Ni<sub>2</sub>Ge (dinickel germanide) (Pnma), (001) face, 3.6 Å thick layer by PBE → electron work function 4.47 eV
Si2CGe (R3m), (11-20) surface, 6.8 Å film by PBEsol → electron work function 4.61 eV
Ni3Zn2Pt (C2/m) by PET-OMat-S (machine-learned potential) → E<sub>f</sub> -0.23 eV atom⁻¹
Li5In4 (P-3m1) by PBEsol → density of states within about 0.4 eV of the Fermi energy 0.175 states/eV per atom
rhombohedral chromium tribromide, 2D sheet, 1L by HSE06 → EA 4.44 eV
L12 Pt<sub>3</sub>Zn by LDA (VWN) (remark: doubtful) → average Fermi velocity 4.060 10⁵ m/s
Cs<sub>2</sub>S<sub>3</sub> (dicesium trisulfide) (Cmc2<sub>1</sub>) by PBE → E<sub>f</sub> -0.84 eV atom⁻¹
VNbC2 (P-6m2) by PBEsol → a-axis lattice constant 3.027 Å, unit-cell parameter c 4.971 Å, crystal density 7.066 g/cc, average nearest-neighbor distance 2.114 Å, separation of the closest pair of atoms 2.082 Å
Mo<sub>2</sub>S<sub>3</sub>Se (Pm), 2D sheet, 1L by rVV10 (remark: doubtful) → directionally averaged hole effective mass (harmonic mean) 0.627 m_e
Si2GeN4 (P21/m), (010) surface, 4.4 Å film by LDA → average nearest-neighbor distance 1.687 Å, separation of the film's two opposite outermost atomic planes 3.622 Å, separation of the closest pair of atoms 1.604 Å
NbSiC<sub>2</sub> (P3m1), point defect W<sub>Nb</sub> (site 1 of 2), on 1 of 8 sublattice sites by PET-OMat-S (machine-learned potential) → ΔE<sub>sub</sub> 0.70 eV
Hf<sub>2</sub>Zr<sub>3</sub>S<sub>10</sub> (C2/m), 2D sheet, 2-layer slab by r²SCAN+D3(BJ) → IP 6.74 eV
SnGeO<sub>4</sub> (Pmn2<sub>1</sub>) by rigid-ion Morse (force field) → atomic volume 10.6 Å³/atom
RhCo (R-3m), point defect Co<sub>Rh</sub><sup>0</sup>, in the rhodium-rich limit, using a cell of 32 atoms by r2SCAN (remark: doubtful: it includes the strain energy of another functional's geometry) → ΔE<sub>f</sub> -0.01 eV
TaNbW2 (P2/m), Zr substituting for Ta, 25% Zr by PBEsol → density of states within about 0.4 eV of the Fermi energy 0.769 states/eV per atom
RuCoSi<sub>2</sub>, slab cut parallel to the (001) plane, approx. thickness 9 Å, Ir instead of the outermost Ru by PBEsol → calculated band gap 0.00 eV